HSE run on NH4Y(C2O4)(SO4)·H2O [P2_1/c] finished: computed least direct gap = 5.23 eV, computed band gap with spin-orbit coupling = 5.23 eV
r²SCAN run on Rb2TlAcF8 [P2/m] finished: hole mass (along a) = 7.4 m_e, hole mass (along b) = 15 m_e
r²SCAN run on ScRuPtAl [Pmmm] finished: unscreened plasma energy of free electrons = 3.24 eV, least unscreened plasma energy over polarisations = 2.84 eV, lowest plasmon = 15.82 eV, plasmonic quality −ε1/ε2 at 633 nm = 0.02, sunlight absorbed by an opaque piece = 45 %, daylight through a 10 nm film = 23 %
r²SCAN run on MgHf2 [I4/mmm] finished: computed band gap with spin-orbit coupling = 0.00 eV
r2SCAN+rVV10 run on C5H3Br2N [Pnma] finished: formation energy = 0.1 eV per atom
r²SCAN run on BaSrPd2Al4 [Amm2] finished: mean Bader basin volume (Ba) = 28.5 Å³, mean Bader basin volume (Sr) = 21.6 Å³, mean Bader basin volume (Pd) = 33.9 Å³, mean Bader basin volume (Al) = 17.9 Å³
r²SCAN run on MgHfPd6 [P4/mmm] finished: colour CIELAB (L*) = 81, colour CIELAB (a*) = -2, colour CIELAB (b*) = -7, colour CIELAB (C*) = 8
HSE run on Li2TaNbO6 [P4mm] finished: computed least direct gap = 3.62 eV, computed band gap with spin-orbit coupling = 3.56 eV, computed least direct gap with spin-orbit coupling = 3.62 eV
r²SCAN run on BaInSn3 [Cmcm] finished: volume = 32 Å³ per atom
r2SCAN+U shifted to the HSE06 gap run on MnPd3O6 [Cmmm] finished: refractive index at 589 nm (along a) = 4.22, refractive index at 589 nm (along b) = 3.79, refractive index at 589 nm (along c) = 3.44
r²SCAN run on Ni2RhZn4 [I4/mmm] (remark: metallic, and in good metals electrons carry most of the heat) finished: bulk over shear modulus = 2.59, longitudinal sound speed = 5.15 km/s, transverse sound speed = 2.60 km/s, mean sound speed = 2.91 km/s, Debye temperature = 364 K, minimum lattice thermal conductivity = 1.0 W/(m K)
r²SCAN run on FeNi8Si2 [Immm] finished: states at the Fermi level = 0.53 per eV per atom
r²SCAN run on Sr2Pd3ZnAl4 [P-4m2] finished: states at the Fermi level per eV per atom of its element (Sr 4d) = 0.56, states at the Fermi level per eV per atom of its element (Pd 4d) = 0.21, states at the Fermi level per eV per atom of its element (Zn 3d) = 0.014, states at the Fermi level per eV per atom of its element (Al 3p) = 0.65
r²SCAN run on VCo7 [P-6m2] finished: mean Bader basin volume (V) = 9.2 Å³, mean Bader basin volume (Co) = 11.1 Å³
r²SCAN run on Ta5Nb4Fe [P4/mmm] finished: states at the Fermi level per eV per atom of its element (Ta 5d) = 0.95, states at the Fermi level per eV per atom of its element (Nb 4d) = 1.10, states at the Fermi level per eV per atom of its element (Fe 3d) = 0.66
r²SCAN run on Mg5Au4Al4 [I4/m] finished: elastic constant (C16) = -6.5 GPa
GW (G₀W₀@r2SCAN) run on skutterudite IrP3 [Im-3] finished: computed band gap = 0.7 eV
r²SCAN run on Nb2Te2Se [C2/m] finished: shear modulus = 37.8 GPa, Young's modulus = 90.7 GPa, Poisson ratio = 0.20, density = 7.30 g/cm³, hydrostatic bulk modulus = 38.9 GPa, universal anisotropy index = 2.2
r²SCAN run on Fr2NaAlH6 [Fm-3m] finished: distance to the next valence band = 0.40 eV
r²SCAN run on Mg2V2O7 [C2/c] finished: elastic constant (C11) = 55.0 GPa, elastic constant (C12) = 38.7 GPa, elastic constant (C13) = 35.4 GPa, elastic constant (C22) = 144 GPa, elastic constant (C23) = 69.1 GPa, elastic constant (C33) = 140 GPa
r²SCAN run on CaY4Rh5 [P4/mmm] finished: colour CIELAB (L*) = 73, colour CIELAB (a*) = 5, colour CIELAB (b*) = 15, colour CIELAB (C*) = 16
r²SCAN run on TiNiAu2 [Pmmn] finished: nearest neighbours (Ti–Au) = 2.69 Å, nearest neighbours (Ti–Ni) = 2.69 Å
r2SCAN+U run on CdIn2NpCl8 [P2/m] finished: nearest neighbours (Cd–Cl) = 2.44 Å, nearest neighbours (Np–Cl) = 2.60 Å, nearest neighbours (In–Cl) = 3.06 Å
r²SCAN run on EuGeSbO6 [P312] finished: electrons per atom (filled shells, O 2p) = 5.0, band centre from the valence band top (filled shells, O 2p) = -2.28 eV